First-principles data

We ran DFT (r2SCAN) on a neutral zinc vacancy defect in Hf4N2Zn (#11) (periodic cell with 28 atoms) and found that its mean outward shift of the defect site's first shell of neighbours is -0.112 Å and its largest shift of a host atom is 0.227 Å.
When a neutral sulfur vacancy defect in OSY (#64) (periodic cell with 36 atoms) is calculated with hybrid DFT (HSE06), the mean outward shift of the defect site's first shell of neighbours is -1.033 Å and the largest shift of a host atom is 1.418 Å.
We ran DFT (r2SCAN) on a neutral tellurium vacancy defect (site 1 of 2) in As3STe4Y8 (#166) (periodic cell with 32 atoms) and found that its mean outward shift of the defect site's first shell of neighbours is -0.034 Å and its largest shift of a host atom is 0.050 Å.
When a neutral zinc-on-tellurium antisite (next to 3 Cd and 1 Zn) in ordered Mg0.2Cd0.6Zn0.2Te (#8) (periodic cell with 30 atoms) is calculated with DFT (r2SCAN), the mean outward shift of the defect site's first shell of neighbours is -0.140 Å and the largest shift of a host atom is 0.379 Å.
We ran DFT (r2SCAN) on a neutral tantalum vacancy defect (site 2 of 2) in C4HfTa3 (#139) (periodic cell with 32 atoms) and found that its mean outward shift of the defect site's first shell of neighbours is 0.075 Å and its largest shift of a host atom is 0.109 Å.
When a neutral tellurium vacancy defect (site 1 of 4) in ordered CdS0.125Te0.875 (#38) (periodic cell with 32 atoms) is calculated with DFT (r2SCAN), the mean outward shift of the defect site's first shell of neighbours is -0.118 Å and the largest shift of a host atom is 0.926 Å.
We ran DFT (r2SCAN) on a neutral aluminum vacancy defect (site 1 of 7) in Al7As2P5 (#8) (periodic cell with 42 atoms) and found that its mean outward shift of the defect site's first shell of neighbours is 0.047 Å and its largest shift of a host atom is 0.057 Å.
We ran DFT (r2SCAN) on a neutral antimony-on-bismuth antisite in BiNa2SbTe4 (#10) (periodic cell with 32 atoms) and found that its mean outward shift of the defect site's first shell of neighbours is -0.052 Å and its largest shift of a host atom is 0.053 Å.
When a neutral vanadium vacancy defect in O4VZr (#13) (periodic cell with 24 atoms) is calculated with DFT (r2SCAN), the mean outward shift of the defect site's first shell of neighbours is 0.199 Å and the largest shift of a host atom is 0.309 Å.
When a neutral iridium vacancy defect (4-fold site) in Ca2Ir3RhSn4 (#115) (periodic cell with 30 atoms) is calculated with DFT (r2SCAN), the mean outward shift of the defect site's first shell of neighbours is -0.197 Å and the largest shift of a host atom is 0.203 Å.
When a neutral yttrium vacancy defect (next to 8 Cu and 4 Si) in Cu3SiY2 (#69) (periodic cell with 36 atoms) is calculated with DFT (r2SCAN), the mean outward shift of the defect site's first shell of neighbours is -0.046 Å and the largest shift of a host atom is 0.104 Å.
We ran DFT (r2SCAN) on a neutral antimony-on-tin antisite in AuPd3Sb6Sn2 (#148) (periodic cell with 24 atoms) and found that its mean outward shift of the defect site's first shell of neighbours is -0.011 Å and its largest shift of a host atom is 0.021 Å.
We ran DFT (r2SCAN) on a neutral Sn-on-Te antisite (7-fold site) in PdSnTe4 (P2/m) (24-atom cell) and found that its mean outward shift of the defect site's first shell of neighbours is -0.039 Å and its largest shift of a host atom is 0.119 Å.
When a neutral Pd-on-Ni antisite in CoPdNiSi6 (P3m1) (36-atom cell) is calculated with DFT (r2SCAN), the mean outward shift of the defect site's first shell of neighbours is 0.100 Å and the largest shift of a host atom is 0.170 Å.
When a neutral sodium vacancy defect in AsNaS2 (#9) (periodic cell with 32 atoms) is calculated with DFT (r2SCAN), the mean outward shift of the defect site's first shell of neighbours is 0.007 Å and the largest shift of a host atom is 0.085 Å.
We ran DFT (r2SCAN) on a neutral phosphorus vacancy defect (site 3 of 7) in ordered Ga0.375Al0.625P0.875As0.125 (#160) (periodic cell with 48 atoms) and found that its mean outward shift of the defect site's first shell of neighbours is -0.153 Å and its largest shift of a host atom is 0.449 Å.